* Gd2Au2GaP [P-6m2], at 4 GPa: DFT (PBEsol) theoretical bandgap 0.00 eV
* WMoCuAl5 [P4/mmm], +3% biaxial strain in the (110) plane: SevenNet-l3i5 (machine-learned potential) cell volume per atom 15.4 A^3/atom
* beta-NiZn [Pm-3m], on the lattice of NiMn: DFT-LDA magnetic moment 0.00 μB/atom
* Rb2VPAs [Immm], at 3 GPa: DFT (PBEsol) Fermi-level density of states 0.396 states/eV per atom, spin polarization near the Fermi level 31.36 %, highest spin magnetic moment among all atomic sites 1.727 Bohr magnetons
* Mg2CdZn3O6 [Cm]: DFT (PBE) (remark: doubtful: it includes the strain energy of another functional's geometry) E_f -1.73 eV/atom
* GaSBr [Pmmn]: HSE03 theoretical lowest direct bandgap 2.120 eV
* Au3Bi2PS6 [P-3m1]: DFT (PBE) E_f 0.06 eV/atom
* ordered GeS1.25Se0.75, freestanding sheet, on the lattice of Sn4S5Se3: DFT (PBE) theoretical lowest direct bandgap 0.541 eV
* silica [C2]: DFT (PBEsol) unit cell dimension a 7.631 Å, b lattice parameter 12.01 Å, c lattice constant 4.938 Å, mass density 1.927 g/cm^3, mean NN distance 1.622 Å, angle β between the conventional lattice vectors a and c 113.8 degrees; vs experiment: SiO2 (amorphous, fused quartz fiber): density 2.2 g/cm³
* PtLi3Sn4 [P2/m]: rVV10 DOS within ~0.2 eV of EF 0.401 states/eV per atom
* rutile niobium dioxide [P42/mnm]: DFT (PBE) (remark: doubtful: it includes the strain energy of another functional's geometry) total energy with respect to the C2/m structure 11.93 meV/atom
* Fe2CoNi [P2/m], -1% uniaxial strain along [010]: DFT-LDA theoretical bandgap 0.00 eV
* SnHgZnTe3 [Cm]: DFT (PBEsol) electron band mass 0.32 m_0
* CuTlAl [Fmmm]: DFT (PBEsol) DOS within ~0.2 eV of EF 0.374 states/eV per atom
* TiPtRu2Si4 [Pm], at 10 GPa: revPBE DOS within ~0.2 eV of EF 0.325 states/eV per atom
* ordered PtPdGe0.5Si1.5 [Pm], +1% biaxial strain in the (001) plane: DFT (PBE) DOS within ~0.2 eV of EF 0.248 states/eV per atom, energy relative to the unstrained structure 2.034 meV/atom, average of the two in-plane principal stresses (tension taken as positive) 2.091 GPa
* ordered Mo0.5W0.5S0.5Se1.5 [P3m1]: B3LYP theoretical lowest direct bandgap 1.814 eV
* Li4CTe6O [P-62m]: MACE-MPA-0 (machine-learned potential) softest optical mode frequency at q = 0 (negative if unstable) -124.0 cm^-1
* tungsten disulfide [P63/mmc], -3% biaxial strain in the (0001) plane: PBE+D3(BJ) low-frequency dielectric constant 11.6
* LaPrV2O6 [P4/mmm]: DFT (PBE) DOS within ~0.2 eV of EF 1.235 states/eV per atom, spin polarization near the Fermi level 74.78 %, highest spin magnetic moment among all atomic sites 2.250 Bohr magnetons
* B2 MnZn: DFT (PBE) DOS within ~0.4 eV of EF 0.610 states/eV per atom, VRH shear modulus G 33.56 GPa, E_Hill 90.31 GPa, highest spin magnetic moment among all atomic sites 3.373 Bohr magnetons, Poisson's ratio νH in the Hill approximation 0.345; vs experiment: Mn0.50Zn0.50 (alloy, β1, CsCl type, Pm-3m): ordered moment 3.4 μB (for Mn, canted, total Mn moment, neutron diffraction)
* ordered BaHf0.25Zr0.75O3 [Im-3m]: DFT (PBE) (remark: doubtful) hole effective mass (harmonic mean over directions) 1.171 m_0
* Hf3W3Ga2 [R32], +0.5% biaxial strain in the (0001) plane: DFT (PBE) cell volume per atom 17.9 A^3/atom
* MoCrC2 [P-3m1]: DFT (PBEsol) unit cell dimension a 2.805 Å, c lattice constant 5.430 Å, mass density 7.716 g/cm^3, mean NN distance 2.083 Å